- TiAl$_{3}$N$_{4}$ (titanium aluminum nitride) (space group Pm-3m), on the lattice of Al3InN4: r2SCAN reflectance R at λ = 589 nm 9.471 %, n(589 nm) 1.833, Im(ñ) at 589 nm 0.270, n(193 nm) 2.467, Im(ñ) at 193 nm 1.062
- RhPd3 (space group Pmmn): MACE-MPA-0 (machine-learned potential) G$_{Hill}$ 54.94 GPa, E$_{Hill}$ 147.7 GPa, Voigt-Reuss-Hill Poisson ratio ν$_{VRH}$ 0.344, longitudinal sound speed in the polycrystalline material 4.477 km/s, transverse wave speed c$_{T}$ in a polycrystalline solid 2.182 km/s, Debye temperature from elastic constants 294.7 K
- Rb2CdGeSe4 (space group I-4): TPSSh calculated band gap 2.40 eV
- Hf$_{3}$NbFe$_{4}$ intermetallic (space group P4/mmm): SevenNet-l3i5 (machine-learned potential) (remark: without LO-TO splitting) ω$_{max}$(Γ) 256 cm-1
- Si$_{2}$H$_{7}$NS (space group Cc), +0.75% biaxial strain in the (001) plane: DD-r2SCANH calculated band gap 5.21 eV
- Hf$_{3}$Rh intermetallic (space group Pm-3n): HSE06 density of electronic states g(E) within roughly 0.2 eV on either side of the Fermi level 0.742 states/eV per atom
- BaTiAs$_{2}$O$_{8}$ (space group P-3): r2SCAN V/N 14.4 Å^3/atom
- Hf2WSi2Ge (space group Cmmm): HSE06 (remark: without LO-TO splitting) ω$_{max}$(Γ) 357 cm-1